Calculated properties

Compound, Symmetry, System, Theory, Remark, Result
α-cristobalite SiO2(101) with 4.9 single silanols per nm², -, "O atom (in C5MoO5; bonded to C) of the adsorbed product of the step Mo(CO)6 → Mo(CO)5* + CO, coverage 0.61 per nm²", r²SCAN ΔSCF on r²SCAN+rVV10 geometries, "its lab check passed, but had no case like this; the product may have lower forms", O 1s XPS binding energy referred to the vacuum level of the surface before adsorption and calibrated to a single measured peak 538.02 eV; O 1s core-level shift with respect to the substrate line 0.05 eV; initial-state part of BE(O 1s) − BE(substrate O 1s) 0.75 eV; screening component of the substrate-referenced oxygen 1s binding-energy shift -0.70 eV
Ru, "P6₃/mmc, #194", "Oᵢ diffusion, ∥ [001] (fastest axis), P_O₂ = 1 bar, hypothetical dilute solid solution with no compound formed", PBEsol + harmonic transition-state theory on rescaled r²SCAN geometries and vibrations, the same calculation in r2SCAN missed its lab check on diffusivities; reaching this path from the most stable site may cost more, log10 permeability in atoms/(m·s) at 100 °C -14.3; log10 permeability in atoms/(m·s) at 400 °C -0.1; log10 permeability in atoms/(m·s) at 800 °C 6.6
the gas-phase dissociative electron attachment e⁻ + CF3COMe → CH3C(O)CF2⁻ + F, -, "parent molecule: 1,1,1-trifluoroacetone", PBE0-D3(BJ)//ωB97X-D3(BJ), not checked against measurements, thermochemical threshold at 0 K 3.28 eV
low-density non-crystalline InGaZnO₄ (mass density 5.53 g/cm³), -, "In atom (bonded to 6 O; 3.30 Å from the defect) at interstitial H (charge +1; as a hydroxyl; nearest metals In at 2.6 Å, In at 2.6 Å, Zn at 2.8 Å, Ga at 3.0 Å and Ga at 3.0 Å)", LAK on r²SCAN geometries, "such values missed their lab check, which had only other elements; a learned potential made the glass", ¹¹⁵In NMR quadrupolar coupling parameter C_Q -217 MHz
"bare Si(100), with buckled dimers (p(2×2))", -, "etch step (*Si)2(*SiF)SiF → the surface without it + SiF2(g) (SiF2 leaving, with its neighbour's F; once the site has reacted with 1 F2), 1.18 nm² cell", RPBE//r²SCAN+rVV10, r2SCAN+rVV10 missed its lab check on barriers; for the first to leave a perfect terrace; it's only for a move to another site; other bonds change too; the saddle may be that of another motion, "overall energy barrier, desorption included (largest energy rise from any state to any later state) 3.79 eV"
binding of F⁻ to [SiF₄(H₂O)₂] in water to give [SiF₅(H₂O)]⁻ and H₂O, -, -, ωB97M-V/SMD//B3LYP-D4 with 12 explicit outer waters plus a DLPNO-CCSD(T) correction found without them, the same calculation in ωB97M-V/SMD missed its lab check; the method's mean absolute error on like measurements is 2.3 log units, common logarithm of the equilibrium binding constant at 25 °C 7.3
"amorphous mixed oxide of indium, gallium and zinc in the atomic proportions 1:1:2", -, "36 Zn atoms, no defects, quench #2", LAK on r²SCAN geometries, such values missed their lab check; a learned potential made the glass, mean absolute ⁶⁷Zn quadrupolar coupling constant C_Q over all sites 24.0 MHz; average absolute nuclear quadrupole coupling constant (C_Q) of ⁶⁷Zn for the 29 sites with 4-fold oxygen coordination 23.9 MHz; average absolute nuclear quadrupole coupling constant (C_Q) of ⁶⁷Zn for the 5 sites with 5-fold oxygen coordination 17.5 MHz
surface reaction CH₂C(ads) + O(ads) → CHC(ads) + OH(ads) on Pt(111), -, -, RPBE//rev-vdW-DF2, not checked against measurements, reaction energy with each species adsorbed separately 0.93 eV
bare TiN(100), -, "reaction SiMe2(NMe2)2 → C6H17N2Si* + H* (by C-H scission, with the H going to the surface's N; SiMe2(NMe2)2 = bis(dimethylamino)dimethylsilane), 1.16 nm² cell", r²SCAN+rVV10, this method missed its lab check on barriers, reaction barrier from the adsorbed state 1.30 eV; saddle-point energy relative to the isolated reactants -0.13 eV
antipolar orthorhombic (Pbca) HfO2, -, "clamped to the polar phase's (101) plane at +2% biaxial strain, in its own lowest orientation", r²SCAN+rVV10, -, mean atomic charge of Hf from Bader analysis 2.74 e; mean atomic charge of O from Bader analysis -1.37 e
CCO(ads) → C2(ads) + O(ads) on the Ni(111) surface, -, -, rev-vdW-DF2, not checked against measurements, reaction energy with each species adsorbed separately 0.54 eV
amorphous Si₃N₄ surface with 4.3 NH₂ and 4.3 NH groups per nm² after MoO₂Br₂ reacts with N-H* to form N-MoO₂Br* and release HBr, -, "reaction MoO2Br* + H2 → MoHO2* + HBr, 1.16 nm² periodic slab model", ωB97M-V//r²SCAN+rVV10, not checked against measurements; its edge-sharing tetrahedra may be unusually reactive; one patch of a glass that a learned potential made; the adsorbed by-product has given its proton to another atom; the precursor's own reaction is doubtful; the slab has a lower form, "reaction energy to the adsorbed products, relative to the separated reactants 0.39 eV; ΔE_des (gaseous product) 0.87 eV"
gaseous SbF2Cl⁻, -, "doublet, anion of: chlorodifluoroantimony", ωB97X-D3(BJ), -, Hirshfeld partial charge on antimony 0.22 e; minimum Hirshfeld charge on a single F atom -0.40 e; maximum F partial atomic charge (Hirshfeld) -0.30 e; Hirshfeld partial charge on chlorine -0.52 e; Hirshfeld spin population ρ_spin(Sb) 0.85; unpaired spin population on each fluorine from Hirshfeld analysis 0.05
Al interstitial in a-AlN, -, "defect charge +3, E_F at mid-gap, mean over cells (lowest-energy site in each)", PBEsol on r²SCAN geometries, not checked against measurements; a learned potential made the glass, solution energy referenced to bulk Al -0.20 eV; dissolution energy with respect to a free Al atom -4.01 eV
the gas-phase dissociative ionization e⁻ + RhCp(SMe2) → RhCp + Me2S⁺ + 2 e⁻, -, -, r²SCAN-D4//ωB97X-D3(BJ), not checked against measurements; a ground state's spin is unsure, thermochemical threshold at 0 K 9.94 eV
bare Mo(110), -, "reaction HfCp(NMe2)3 → Hf(NMe2)3* + C5H5* (HfCp(NMe2)3 = (cyclopentadienyl)tris(dimethylamido)hafnium), 1.12 nm² cell, gas at 10 Pa", transition-state theory on r²SCAN+rVV10, this method missed its lab check on sticking probabilities; a higher saddle may lie on the way; crowded by its periodic images; the saddle covers only part of the step; with estimated vibrations, "log10 of the site-normalized net reaction rate in s⁻¹ at 150 °C, with competing channels neglected 3.3; log10 of the site-normalized net reaction rate in s⁻¹ at 250 °C, with competing channels neglected 4.0; log10 of the site-normalized net reaction rate in s⁻¹ at 350 °C, with competing channels neglected 4.0; log10 of the site-normalized net reaction rate in s⁻¹ at 450 °C, with competing channels neglected 3.8"
inward diffusion of C at the Si-terminated Mo3Si(110) surface, -, "1.5 C atoms/nm², from its most stable site on the surface to that up to 2.15 Å deep", rev-vdW-DF2 + harmonic transition-state theory, not checked against measurements, log₁₀(k/s⁻¹) at 200 °C 6.1; log₁₀(k/s⁻¹) at 300 °C 7.2; log₁₀(k/s⁻¹) at 400 °C 8.1
amorphous Ga-Zn oxide (Ga:Zn = 5:1), -, "O atom (bonded to 2 Ga and 1 Zn at 1.84 to 1.94 Å), defect-free, quenched sample 2", r²SCAN with semicore states, such values missed their lab check; a learned potential made the glass, ¹⁷O QCC (C_Q) 4.13 MHz
Heusler LuNi2Sn, Fm-3m, r2SCAN structure, HSE06, -, ρ₀λ product (constant mean free path approximation) 13.2 ×10⁻¹⁶ Ω m²
the gas-phase oxygen transfer RhCl(CO)2 + N2O → RhOCl(CO)2 + N2, -, -, ωB97X-D3(BJ), -, Rh–O internuclear separation for the new bond in the first-listed product 1.78 Å; Mayer bond order of the new Rh-O bond in the first product 1.43; partial atomic charge (Hirshfeld) on Rh in product 1 0.32 e
scandium–molybdenum neutral-atom pair in isolation, -, "zero of energy at infinitely separated atoms, lowest electronic state obtained", scalar-relativistic PBE0, not checked against measurements, two-body interaction energy at 0.6 Å separation 874.8 eV; two-body interaction energy at 0.7 Å separation 520.7 eV; two-body interaction energy at 0.8 Å separation 305.1 eV; two-body interaction energy at 0.9 Å separation 181.2 eV; two-body interaction energy at 1 Å separation 111.1 eV; two-body interaction energy at 1.1 Å separation 68.70 eV
one added water molecule (whole or as two hydroxyls) in amorphous In-Zn oxide (In:Zn = 1:1), -, "at a site beside a void where it rests at charge 0 as two hydroxyls, with O bonded to Zn at 1.95 Å, Zn at 2.12 Å, In at 2.15 Å, and O bonded to Zn at 2.01 Å, Zn at 2.14 Å, Zn at 2.23 Å, Fermi level at the conduction band minimum, against water vapour", HSE06, "a learned potential made the glass; not checked against measurements, and a related check on crystals missed; without dispersion; one site in one model; includes a lasting rearrangement of the glass", formation energy in charge state 0 -0.61 eV
wurtzite GaN with Zn on 8.33% of the cation sites and Si on 8.33% of the cation sites, -, "(0001) film at 0% biaxial strain, one quasi-random Ga40Zn4Si4N48 cell", r²SCAN+rVV10, -, mean atomic charge of Ga from Bader analysis 1.67 e; mean atomic charge of Zn from Bader analysis 1.12 e; mean atomic charge of Si from Bader analysis 3.13 e; mean atomic charge of N from Bader analysis -1.75 e
Si(CH₃)₃(OC(CF₃)(CHC(CF₃)(O))) adsorbed on the Ir(111) surface, -, -, optB88-vdW//rev-vdW-DF2, the same calculation in rev-vdW-DF2 missed its lab check on binding energies, adsorption free energy in the harmonic approximation at 200 °C and 10 Pa -0.52 eV; adsorption free energy in the harmonic approximation at 300 °C and 10 Pa -0.18 eV; adsorption free energy in the harmonic approximation at 400 °C and 10 Pa 0.17 eV